Computed values

compound  symmetry  experiment  theory  remark  bulk modulus B_0 [GPa]
barium vanadium sulfide (Ba2VS4)  P2_1/m, #11  -  PET-OMat-S (machine-learned potential)  -  27
cobalt gallium germanide (Co4Ga3Ge)  P4/mmm, #123  -  r2SCAN  doubtful  182
In2BaPo4  I422, #97  -  PET-MAD-S 1.6 (machine-learned potential)  -  21
sodium magnesium aluminum selenide (NaMg2AlSe4)  I-42m, #121  -  PET-MAD-S 1.6 (machine-learned potential)  -  42
Mn3FePdNi5  Pmm2  -  PBEsol  -  157
La3Ni4In2 intermetallic  C2/m, #12  -  PET-OMat-S (machine-learned potential)  -  72
PdAu2Sn3  R-3c  -  PBEsol  -  100
Al4ZnAs4Se  R3m, #160  -  MACE-MPA-0+D3(BJ) (machine-learned potential)  -  84
CaFe2Si2  Fmmm  -  PET-OMat-S (machine-learned potential)  -  96
Hf2Zr7TiZn10 intermetallic  I4mm, #107  -  PET-OMat-S (machine-learned potential)  -  107
SnPbSSe  R3m, #160  -  MACE-MPA-0 (machine-learned potential)  -  45
hafnium niobium silver germanide (Hf3NbAg4Ge8)  I4mm, #107  -  PET-OMat-S (machine-learned potential)  -  103
La3Rh2Ga3 intermetallic  P-62m, #189  -  PBEsol  -  63
tetragonal WO3  P4/nmm, #129  WO3 (P21/c): bulk modulus = 27 GPa  PET-OMAD-S (machine-learned potential)  -  173
Co3Ni  I4/mmm  -  EAM (force field)  -  177
Ag7Sn3  C2/m  -  PBEsol  -  93
CdHg4S5  Cm  -  PBEsol  -  61
barium rhodium bismuth oxide (BaRhBiO6)  P312, #149  -  SevenNet-l3i5 (machine-learned potential)  -  72
Sr2Ni4Mg3Zn3 intermetallic  Cmmm, #65  -  HSE06  -  62
CdZr3 intermetallic  Fmmm, #69  -  SevenNet-0 (machine-learned potential)  -  102
PtPd4Au4 intermetallic  I4/mmm, #139  -  EAM (force field)  -  176
strontium magnesium phosphide (Sr2MgP2)  Cmc2_1, #36  -  r2SCAN  -  48
Sc5Sb4Bi  Immm, #71  -  PET-OMat-S (machine-learned potential)  -  61
HfZrTi2As2  Cmcm  -  r2SCAN  -  148